Computed values

Compound & Case & Functional & Remark & ETS relative to the separated reactants [eV] & Activation energy from the adsorbed state [eV] \\
\hline
amorphous SiO2 with 4.1 OH/nm² & reaction O-[C6H15Si]* + Hf(NMe2)4 → O-Hf(NMe2)3* + [C6H15Si]NMe2 (Hf(NMe2)4 = tetrakis(dimethylamido)hafnium) at a full inhibitor layer of butyl(dimethylamino)dimethylsilane (bound by SiMe2(nBu)(NMe2) + H* → SiC6H15* + C2H7N; 2.1 per nm²), less one molecule per cell,, supercell area of 1.45 nm² & ωB97M-V//r²SCAN+rVV10 & not checked against measurements; an unconfirmed saddle; one patch of a glass that a learned potential made; the slab has a lower form & 0.59 & 1.74 \\